{"formula": "CrCuF6", "sg": "#148", "xc": "r2SCANh", "net moment [μB per atom]": 0.12}
{"formula": "CdI2O2Pb2", "sg": "#12", "xc": "rev-vdW-DF2", "net moment [μB per atom]": 0.00}
{"formula": "Nb6AuPb", "sg": "Pm-3", "xc": "DFT-r2SCAN", "net moment [μB per atom]": 0.00}
{"formula": "InS", "sg": "#225", "xc": "DFT-PBEsol", "net moment [μB per atom]": 0.00}